Simulation summary

compound, space group, case, theory, remark, result, experimental value
TaGe, Fm-3m, -, DFT (PBEsol), -, density of states within about 0.2 eV of the Fermi level 0.598 states/eV per atom; shear modulus (Hill average) 65.47 GPa; Young's modulus (Hill average) 173.6 GPa; elastic constant C11 407.5 GPa; elastic constant C12 44.89 GPa; elastic constant C44 27.65 GPa, -
Ga3P2As, P3m1, -, CHGNet 0.3.0 (machine-learned potential), -, volume 21.6 Å³ per atom, -
Cu3Mg3S5Se, P3m1, -, PET-OMat-S (machine-learned potential), without LO-TO splitting, top optical phonon 376 cm⁻¹, -
CdHgSe2, P3m1, at 3 GPa, PBEsol+D3(BJ), -, calculated band gap 0.00 eV, -
Bi2SbTe3, P-3m1, -, PET-OMat-S (machine-learned potential), -, volume 32.0 Å³ per atom, -
GST-124, -, "ultrathin sheet, -1% uniaxial strain in its plane, at right angles to a shortest lattice vector", r2SCAN meta-GGA, -, calculated smallest direct gap 0.609 eV, -
WZrS3Se, P3m1, -2.4% biaxial strain in the (0001) plane, r2SCAN+D3(BJ), -, volume 19.9 Å³ per atom, -
TiGeSi2N4O2, P1, +1.2% uniaxial strain along [010], DFT (PBEsol), -, "energy relative to the unstrained cell 0.918 meV/atom; uniaxial stress, positive in tension 1.890 GPa", -
MnNd2O4, I4/mmm, on the lattice of Nd2CuO4, DFT (PBE), doubtful, density of states within about 0.2 eV of the Fermi level 0.756 states/eV per atom; spin polarisation near the Fermi level 30.84 %, -
aluminum orthoniobate, Pbcn, -, DFT (PBEsol), without LO-TO splitting, top optical phonon 839 cm⁻¹, -
In3GaSb4, R3m, -, DFT (PBE), -, lattice constant a 4.628 Å; lattice constant c 90.38 Å; density 5.357 g/cm³; mean distance to the nearest neighbour 2.810 Å; shortest distance from In to its first shell of neighbours 2.847 Å; longest distance from In to its first shell of neighbours 2.870 Å, -
Cd3ScC, Pm-3m, -, DFT-LDA, -, energy of formation 0.78 eV per atom, -
Hf3CoNiSi3, Amm2, +0.8% biaxial strain in the (001) plane, DFT (PBE), -, calculated band gap 0.00 eV, -
In2PAs, P3m1, -, GLLB-SC, -, hole mass (harmonic mean over directions) 0.113 m_e, -
hafnium(IV) oxide, Pa-3, -, PET-MAD-S 1.6+D3(BJ) (machine-learned potential), -, bulk modulus 256 GPa, "HfO2 (PbCl2 type, Pnma): bulk modulus 340 GPa"
Zr2SrBaO6, Cmmm, -, DFT (PBEsol), -, calculated band gap 3.13 eV, -